compound, case, method, remark, position of the +1/-1 level above the valence-band top of orthorhombic Hf₀.₅Zr₀.₅O₂ [eV]
H interstitial near the o-Hf₀.₅Zr₀.₅O₂(100)/a-SiO₂ interface, "4.1 Å into the orthorhombic Hf0.5Zr0.5O2 from interface 1, bonded to 1 O at charge +1, bonded to 1 Hf + 1 Zr at charge -1", TASK, one site in one model; the same calculation in HSE06 missed its lab check, 3.40